Simulation summary

gas-phase dissociative ionization e⁻ + Si(SiMe3)Cl3 → Si(SiMe3)Cl2⁺ + Cl + 2 e⁻
functional: PBE0-D3(BJ)//ωB97X-D3(BJ)
remark: not checked against measurements
thermodynamic threshold (T = 0 K): 11.31 eV

the gas-phase ion-pair formation e⁻ + GaMe2(tBu) → GaMe(tBu)⁺ + CH3⁻ + e⁻
functional: PBE0-D3(BJ)//ωB97X-D3(BJ)
remark: not checked against measurements
thermodynamic threshold (T = 0 K): 8.86 eV

the gas-phase dissociative ionization e⁻ + SiH3OO → O2 + SiH3⁺ + 2 e⁻, parent molecule: silylperoxyl radical
functional: CCSD(T)//ωB97X-D3(BJ)
remark: not checked against measurements
thermodynamic threshold (T = 0 K): 10.19 eV

gas-phase dissociative electron attachment e⁻ + SeMe(iPr) → SeMe⁻ + iPr
functional: CCSD(T)//ωB97X-D3(BJ)
remark: not checked against measurements
thermodynamic threshold (T = 0 K): 0.84 eV

the gas-phase dissociative electron attachment e⁻ + ReOF2 → ReF2 + O⁻
functional: r2SCAN-D4//ωB97X-D3(BJ)
remark: not checked against measurements
thermodynamic threshold (T = 0 K): 5.59 eV

dissociative ionization of gas-phase WF3(OH) by electron impact to give WF2(OH)⁺ + F + 2e⁻
functional: PBE0-D3(BJ)//ωB97X-D3(BJ)
remark: not checked against measurements; a ground state's spin is unsure
thermodynamic threshold (T = 0 K): 13.01 eV

gas-phase dissociative attachment (e + Hf(NH2)2 → NH2⁻ + Hf(NH2))
functional: ωB97M-V//ωB97X-D3(BJ)
remark: not checked against measurements; the spin-orbit correction may lower a closed shell slightly too much
thermodynamic threshold (T = 0 K): 3.75 eV

the gas-phase dissociative electron attachment e⁻ + InF2(OH) → InF(OH) + F⁻
functional: PBE0-D3(BJ)//ωB97X-D3(BJ)
remark: not checked against measurements
thermodynamic threshold (T = 0 K): 1.06 eV

gas-phase dissociative electron attachment e⁻ + TiEtCl3 → TiCl3 + C2H5⁻
functional: B2GP-PLYP-D3(BJ)//ωB97X-D3(BJ)
remark: not checked against measurements
thermodynamic threshold (T = 0 K): 2.58 eV

the gas-phase dissociative ionization e⁻ + Hf(OMe)3(SMe) → Hf(OMe)2(SMe)⁺ + OCH3 + 2 e⁻
functional: PBE0-D3(BJ)//ωB97X-D3(BJ)
remark: not checked against measurements
thermodynamic threshold (T = 0 K): 11.00 eV

Cl⁻ production by DEA to gas-phase TiCl2(NH2)2 with TiCl(NH2)2 as the neutral fragment
functional: ωB97M-V//ωB97X-D3(BJ)
remark: not checked against measurements; unsure, as CCSD(T) disagrees
thermodynamic threshold (T = 0 K): 0.49 eV

appearance of O⁺ from gaseous SO2F2 under electron impact (co-products: SOF2 + 2 e⁻)
functional: ωB97M-V//ωB97X-D3(BJ)
remark: not checked against measurements
thermodynamic threshold (T = 0 K): 17.88 eV

the gas-phase dissociative ionization e⁻ + Pd(OAc) → Pd + OAc⁺ (rearranged) + 2 e⁻
functional: B2GP-PLYP-D3(BJ)//ωB97X-D3(BJ)
remark: not checked against measurements
thermodynamic threshold (T = 0 K): 10.40 eV

dissociative electron ionisation of an isolated PdH molecule into Pd⁺, neutral H and 2 outgoing electrons
functional: PBE0-D3(BJ)//ωB97X-D3(BJ)
remark: not checked against measurements; includes a large, rough spin-orbit shift
thermodynamic threshold (T = 0 K): 10.59 eV

the gas-phase dissociative ionization e⁻ + PtCl(CO)2 → Pt(CO)2⁺ + Cl + 2 e⁻
functional: PBE0-D3(BJ)//ωB97X-D3(BJ)
remark: not checked against measurements
thermodynamic threshold (T = 0 K): 11.17 eV

the gas-phase dissociative electron attachment e⁻ + SiCl3(NEtMe) → SiCl3 + NEtMe⁻
functional: r2SCAN-D4//ωB97X-D3(BJ)
remark: not checked against measurements
thermodynamic threshold (T = 0 K): 3.25 eV

the gas-phase ion-pair formation e⁻ + Si(CF3) → Si⁺ + CF3⁻ + e⁻
functional: CCSD(T)//ωB97X-D3(BJ)
remark: not checked against measurements
thermodynamic threshold (T = 0 K): 9.17 eV

F atom elimination from HfHF2 upon gas-phase electron capture to leave the HfHF⁻ anion
functional: r2SCAN-D4//ωB97X-D3(BJ)
remark: not checked against measurements
thermodynamic threshold (T = 0 K): 6.47 eV

O atom elimination from PO2H upon gas-phase electron capture to leave the P(O)H⁻ anion
functional: B2GP-PLYP-D3(BJ)//ωB97X-D3(BJ)
remark: not checked against measurements
thermodynamic threshold (T = 0 K): 4.74 eV

the gas-phase dissociative electron attachment e⁻ + MgH(OEt) → MgH⁻ + OEt
functional: PBE0-D3(BJ)//ωB97X-D3(BJ)
remark: not checked against measurements; a structure keeps a stray imaginary mode
thermodynamic threshold (T = 0 K): 3.05 eV

the gas-phase dissociative electron attachment e⁻ + InF3(thf) → InF3⁻ + THF, thf: tetrahydrofuran
functional: ωB97M-V//ωB97X-D3(BJ)
remark: not checked against measurements
thermodynamic threshold (T = 0 K): -1.13 eV

appearance of Cl⁺ from gaseous GeOCl2 under electron impact (co-products: GeOCl + 2 e⁻)
functional: CCSD(T)//ωB97X-D3(BJ)
remark: not checked against measurements
thermodynamic threshold (T = 0 K): 16.28 eV

gas-phase dissociative electron attachment e⁻ + SiCpCl2 → SiCpCl⁻ (rearranged) + Cl
functional: B2GP-PLYP-D3(BJ)//ωB97X-D3(BJ)
remark: not checked against measurements
thermodynamic threshold (T = 0 K): 2.03 eV

the gas-phase dissociative electron attachment e⁻ + GaBr3(CO) → GaBr3⁻ + CO
functional: B2GP-PLYP-D3(BJ)//ωB97X-D3(BJ)
remark: not checked against measurements
thermodynamic threshold (T = 0 K): -1.68 eV

appearance of F⁺ from gaseous CrF5 under electron impact (co-products: CrF4 + 2 e⁻)
functional: PBE0-D3(BJ)//ωB97X-D3(BJ)
remark: not checked against measurements
thermodynamic threshold (T = 0 K): 18.57 eV

S atom elimination from MoOS upon gas-phase electron capture to leave the MoO⁻ anion
functional: B2GP-PLYP-D3(BJ)//ωB97X-D3(BJ)
remark: not checked against measurements; a ground state's spin is unsure
thermodynamic threshold (T = 0 K): 3.95 eV

gas-phase dissociative ionization e⁻ + InMeBr → InMe + Br⁺ + 2 e⁻
functional: CCSD(T)//ωB97X-D3(BJ)
remark: not checked against measurements
thermodynamic threshold (T = 0 K): 13.85 eV

gas-phase dissociative electron attachment e⁻ + WO2(OMe)2 → WO(OMe)2⁻ + O
functional: r2SCAN-D4//ωB97X-D3(BJ)
remark: not checked against measurements
thermodynamic threshold (T = 0 K): 6.81 eV

O⁻ production by DEA to gas-phase GeOF2 with GeF2 as the neutral fragment
functional: B2GP-PLYP-D3(BJ)//ωB97X-D3(BJ)
remark: not checked against measurements
thermodynamic threshold (T = 0 K): 1.57 eV

gas-phase dissociative ionization e⁻ + YH(OEt)2 → Y(OEt)2⁺ + H + 2 e⁻
functional: B2GP-PLYP-D3(BJ)//ωB97X-D3(BJ)
remark: not checked against measurements
thermodynamic threshold (T = 0 K): 8.18 eV

dissociative ionization of gaseous GaH(OH)2 by electron impact to give GaH(OH) + OH⁺ + 2 e⁻
functional: PBE0-D3(BJ)//ωB97X-D3(BJ)
remark: not checked against measurements
thermodynamic threshold (T = 0 K): 17.26 eV

dissociative ionization of gas-phase Mo(O)HCl by electron impact to give MoOCl⁺ + H + 2e⁻
functional: B2GP-PLYP-D3(BJ)//ωB97X-D3(BJ)
remark: not checked against measurements
thermodynamic threshold (T = 0 K): 11.09 eV